DFT results

## Sc(TeO3)(OH) in P2_1/m, (001) surface plane
r²SCAN+rVV10 results
ionization energy: 6.00 eV

## CdI2-type hafnium disulphide
r²SCAN+rVV10 results
average volume per atom: 22.4 A^3/atom

## Ga(OH)2F in P212121
vdW-DF3-opt2 results
average volume per atom: 8.2 A^3/atom

## Ba2ZnO3 in Imm2, (010) surface plane
r²SCAN results
surface formation energy: 0.47 J/m²

## BSe in P63/mmc
HSE06 results
magnetic moment: 0.00 μB per atom

## Ni3InSnS2 in P2/m
r²SCAN results
average volume per atom: 16.1 A^3/atom

## CaY2HfSe6 in C2/m
r²SCAN+rVV10 results
theoretical density: 5.31 g/cm^3
formation energy with respect to competing phases: 37 meV/atom
cohesive energy: 5.37 eV atom⁻¹

## Mo8Si15As in P4mm
LDA results
theoretical density: 6.63 g/cm^3
formation energy with respect to competing phases: 26 meV/atom
D(EF): 0.18 per eV per atom